DFT results

We ran r2SCAN meta-GGA on SrCaMg2Zn2Ge4 in C222, #21 (-2% uniaxial deformation along [001]) (remark: doubtful) and found that its average DOS within approximately ±0.2 eV of the Fermi level is 0.266 states/eV per atom.
We ran DFT (PBEsol) on RbLaS2 in R-3m, #166 (at the lattice parameters of RbLaSe2) (remark: without LO-TO splitting) and found that its highest phonon wavenumber at q = 0 (without LO–TO splitting) is 216 cm-1.
We ran r2SCAN meta-GGA on Hf4C2AsS in P-6m2, #187 (+1% uniaxial deformation along [0001]) and found that its a-axis length is 3.391 Å, its unit-cell edge length c is 12.31 Å, its theoretical density is 11.45 g cm⁻³, its average distance from each atom to its closest neighbor is 2.401 Å, its distance from carbon to the closest atom in its first coordination shell is 2.293 Å and its maximum distance from C to its first-shell neighbors is 2.317 Å.
We ran r2SCAN+SOC on KRb5Ag2Br4 in C2/m and found that its volume is 42.4 A^3/atom.
When Y2Zr2O7 in Fd-3m, #227 (+1.2% uniaxial deformation along [001]) is calculated with HSE06 hybrid DFT, the theoretical density is 5.432 g cm⁻³, the average distance from each atom to its closest neighbor is 2.131 Å, the distance from yttrium to the closest atom in its first coordination shell is 2.272 Å, the maximum distance from Y to its first-shell neighbors is 2.507 Å and the average Poisson strain is -0.289 %.
We ran DFT (PBEsol) on Fe3Pt12Al in P4/mmm, #123 (+1.5% (001) biaxial strain) and found that its average DOS within approximately ±0.4 eV of the Fermi level is 0.855 states/eV per atom, its spin polarization around the Fermi energy is -4.98 %, its maximum spin magnetic moment on a single atom is 3.343 μB, its strain-induced change in total energy is 5.976 meV atom⁻¹ and its average in-plane stress (tensile positive) is 4.123 GPa.
We ran TM on Ag3NbSe2Te2 in Fmm2, #42 and found that its electron band mass is 0.67 m0.
When CrMoMn2Rh12 in I4/mmm, #139 is calculated with PET-OMat-S (machine-learned potential), the second-order elastic constant C44 is 174.2 GPa, the isotropic Poisson ratio (VRH) is 0.252, the longitudinal wave speed c_L in a polycrystal is 5.947 km s⁻¹, the polycrystalline transverse sound velocity is 3.423 km s⁻¹ and the Θ_D (elastic) is 471.1 K.